First-principles data

## half-Heusler CuMgSb
DFT-r2SCAN results
formation energy: -0.34 eV/atom

## Ba8CsO8 (No. 65)
r2SCAN+rVV10 results
formation energy: -2.58 eV/atom

## Ga15V48BC16 (No. 42)
DFT-r2SCAN results
formation energy: -0.49 eV/atom

## RaB6 (No. 221)
r2SCAN+rVV10 results
formation energy: -0.42 eV/atom

## Ag4MgCd8In3Se15I (Pm)
DFT-r2SCAN results
formation energy: -0.67 eV/atom

## alpha-Be17Ti2
DFT-r2SCAN results
formation energy: -0.21 eV/atom

## NpKO4 (No. 65)
DFT-r2SCAN results
formation energy: -2.54 eV/atom

## GeSi3C4 (No. 31)
HSE06+D3 results
formation energy: -0.18 eV/atom

## Pr8V4O31As4Se (No. 1)
DFT-r2SCAN results
formation energy: -2.81 eV/atom

## Rb2Th4SbO4(AsO4)5 (C2)
DFT-r2SCAN results
formation energy: -2.41 eV/atom

## Sc3Ag2Zn2 (I4/mmm)
DFT-r2SCAN results
formation energy: -0.35 eV/atom

## tetragonal Mn2B (No. 140)
DFT-r2SCAN results
formation energy: -0.27 eV/atom
experimental value: formation enthalpy -91.6 kJ/mol (tetragonal, 298 K)